With WC, we obtain for a sheet of VHf2Se6 (under an in-plane biaxial strain of -1.2%) a workfunction of 5.35 eV.